First-principles data

When a Ga atom (bonded to 5 O; 3.53 Å from the defect) at an O vacancy holding one H (charge -1; as H on metal; the missing O was bonded to 3 Ga and 1 Zn; nearest metals Ga at 1.5 Å, Ga at 1.8 Å, Zn at 2.2 Å, Ga at 2.4 Å and Zn at 3.4 Å) in a-In–Ga–Zn–O with cation ratio In:Ga:Zn = 1:4:1 is calculated with r²SCAN (remark: not checked against measurements; a learned potential made the glass; it may ionize in a larger cell; metals trap two of the electrons, and in HSE06 such forms are almost never as stable as charge +1; without the cell's charged background, about 0.2 eV higher per unit of positive charge; with the core hole its sign may differ), the Ga 1s binding energy shift in the initial-state approximation, relative to the Ga mean in the pristine film is -0.07 eV and the Ga 1s BE shift (initial state only, same atom, defective minus pristine) is -0.10 eV.
We ran r²SCAN on a Ga atom (bonded to 4 O; 3.02 Å from the defect) at interstitial H (charge -1; as H on metal; nearest metals In at 1.8 Å, In at 1.8 Å, Ga at 3.0 Å, Ga at 3.1 Å and In at 3.3 Å) in a-InGaO (In:Ga = 2:1) (remark: not checked against measurements; a learned potential made the glass; usually not the lowest form at this charge; without the cell's charged background, about 0.2 eV higher per unit of positive charge; with the core hole its sign may differ) and found that its Ga 1s binding energy shift in the initial-state approximation, relative to the Ga mean in the pristine film is -0.22 eV and its Ga 1s BE shift (initial state only, same atom, defective minus pristine) is -0.13 eV.
When a Ga atom (bonded to 4 O; 2.79 Å from the defect) at an O vacancy with one H 2.6 Å away (charge -1; as H on metal; the missing O was bonded to 4 Ga; the metals nearest to the vacant site are Ga at 1.5 Å, Ga at 1.8 Å, Ga at 2.3 Å, Ga at 2.3 Å and Ga at 3.3 Å) in amorphous Ga2O3 (a-Ga2O3) is calculated with r²SCAN (remark: not checked against measurements; a learned potential made the glass; metals trap two of the electrons; without the cell's charged background, about 0.2 eV higher per unit of positive charge; with the core hole its sign may differ), the Ga 1s binding energy shift in the initial-state approximation, relative to the Ga mean in the pristine film is -0.51 eV and the Ga 1s BE shift (initial state only, same atom, defective minus pristine) is -0.21 eV.
When a Ga atom (neighbours O at 1.88, 1.92, 1.94 and 2.00 Å; H at 1.61 Å; nearest metal Ga at 2.99 Å; 1.61 Å from the defect) at an O vacancy holding one H (charge -1; as H on metal; the missing O was bonded to 1 In, 2 Ga and 1 Zn; nearest metals In at 1.6 Å, Ga at 2.0 Å, Ga at 2.1 Å, Zn at 2.7 Å and Ga at 3.5 Å) in a-In–Ga–Zn–O with cation ratio In:Ga:Zn = 2:3:1 is calculated with r²SCAN (remark: not checked against measurements; a learned potential made the glass; it may ionize in a larger cell; metals trap two of the electrons, and in HSE06 such forms are almost never as stable as charge +1; without the cell's charged background, about 0.2 eV higher per unit of positive charge; with the core hole its sign may differ), the Ga 1s binding energy shift in the initial-state approximation, relative to the Ga mean in the pristine film is -0.12 eV and the Ga 1s BE shift (initial state only, same atom, defective minus pristine) is -0.36 eV.
We ran r²SCAN on a Ga atom (bonded to 4 O; 3.67 Å from the defect) at an O vacancy (charge 0; the missing O was bonded to 1 Ga and 3 Zn; nearest metals Ga at 1.6 Å, Zn at 1.7 Å, Zn at 1.8 Å, Zn at 2.7 Å and Zn at 3.0 Å) in a-In–Ga–Zn–O with cation ratio In:Ga:Zn = 1:3:6 (remark: not checked against measurements; a learned potential made the glass; with the core hole its sign may differ) and found that its Ga 1s binding energy shift in the initial-state approximation, relative to the Ga mean in the pristine film is 0.07 eV and its Ga 1s BE shift (initial state only, same atom, defective minus pristine) is -0.12 eV.
When a Ga atom (bonded to 5 O; 2.80 Å from the defect) at interstitial H (charge -1; as H on metal; nearest metals Ga at 1.5 Å, Ga at 2.7 Å, Ga at 2.8 Å, Ga at 2.9 Å and Ga at 3.1 Å) in a-InGaO (In:Ga = 1:5) is calculated with r²SCAN (remark: not checked against measurements; a learned potential made the glass; usually not the lowest form at this charge; without the cell's charged background, about 0.2 eV higher per unit of positive charge; with the core hole its sign may differ), the Ga 1s binding energy shift in the initial-state approximation, relative to the Ga mean in the pristine film is -0.15 eV and the Ga 1s BE shift (initial state only, same atom, defective minus pristine) is -0.24 eV.
We ran r²SCAN on a Ga atom (bonded to 4 O; to 5 O without the defect; 3.99 Å from the defect) at an O vacancy (charge +2; the missing O was bonded to 3 Ga; nearest metals Ga at 2.0 Å, Ga at 2.2 Å, Ga at 2.2 Å, Ga at 3.1 Å and Ga at 3.6 Å) in a-GaZnO (Ga:Zn = 5:1) (remark: not checked against measurements; a learned potential made the glass; without the cell's charged background, about 0.2 eV higher per unit of positive charge; with the core hole its sign may differ) and found that its Ga 1s binding energy shift in the initial-state approximation, relative to the Ga mean in the pristine film is 0.18 eV and its Ga 1s BE shift (initial state only, same atom, defective minus pristine) is 0.15 eV.
When a Ga atom (bonded to 4 O; 2.44 Å from the defect) at an O vacancy (charge +2; the missing O was bonded to 2 Ga and 1 Zn; nearest metals Ga at 2.0 Å, Ga at 2.4 Å, Zn at 2.7 Å, Ga at 3.5 Å and Ga at 3.7 Å) in a-GaZnO (Ga:Zn = 1:1) is calculated with r²SCAN (remark: not checked against measurements; a learned potential made the glass; without the cell's charged background, about 0.2 eV higher per unit of positive charge; with the core hole its sign may differ), the Ga 1s binding energy shift in the initial-state approximation, relative to the Ga mean in the pristine film is 0.40 eV and the Ga 1s BE shift (initial state only, same atom, defective minus pristine) is 0.19 eV.